formula; symmetry; case; method; result
Ga2Te5; I4/m; +3% uniaxial strain along [100], other dimensions held; PBEsol; electron effective mass 0.16 m₀
Al4 Cu2 Ir1; Cmmm; -; PET-OMAD-S (machine-learned potential); ΔEf -0.47 eV per atom
Ti2TaAl; P4/mmm; -; rSCAN; "density of states N(E) averaged over approximately EF ± 0.2 eV 1.007 states/eV per atom; mean carrier speed at the Fermi energy 3.446 10⁵ m/s"
Co1 Y3; Cmcm; -; MACE-MPA-0 (machine-learned potential); ΔEf -0.12 eV per atom